DFT results

| formula | case | theory | remark | stable charge with the Fermi level at the VBM of Si0.75Ge0.25 [e] | stable charge with the Fermi level at the CBM of Si0.75Ge0.25 [e] |
|---|---|---|---|---|---|
| P on Si's site with added H near the HfO₂/SiO₂/Si₀.₇₅Ge₀.₂₅(001) interface, with Si₀.₇₅Ge₀.₂₅ strained to Si | distance into Si₀.₇₅Ge₀.₂₅ from interface 1: 7.3 Å (upper (001) face of Si₀.₇₅Ge₀.₂₅, SiO₂ overlayer) | HISS | one site in one model; shallow levels aren't counted; the passivant doesn't stay bonded at the defect; its depth differs with its charge | 2 | 0.00 |
| interstitial O near the SiO₂/Si₀.₇₅Ge₀.₂₅(110) interface, with the Si₀.₇₅Ge₀.₂₅ strained to Si | 3.3 Å from interface 1 in a-SiO₂, bonded to 2 Si for q = 0 and to 2 Si for q = -2 | HSE | one site in one model; shallow levels aren't counted; its rebonding leaves an atom further out short of a bond | 0.00 | -1 |